Computed values

| crystal | symmetry | system | functional | remark | result |
|---|---|---|---|---|---|
| zinc-blende GeSi | F-43m | K on Ge's site | hybrid DFT (HSE06) | not converged with the cell's size | 300 K emission peak width (FWHM) for capture of a VBM hole by the -1 charge state 0.19 eV |
| MgZn7Se8 | F-43m, no. 216 | Sb-for-Mg substitution (Sb_Mg), an ordered alloy | hybrid DFT (HSE06) | - | PL band width W(300 K) for electron capture by the +2 state 0.36 eV |
| rhombohedral perovskite lanthanum aluminate | - | Pt-for-La substitution (Pt_La) | DD-RSH-CAM | - | 300 K emission peak width (FWHM) for capture of a VBM hole by the -1 charge state 0.73 eV |
| rutile GeO2 | P42/mnm | Sr on Ge's site | hybrid DFT (HSE06) | a charge may not be stable | PL band width W(300 K) for electron capture by the -1 state 0.85 eV |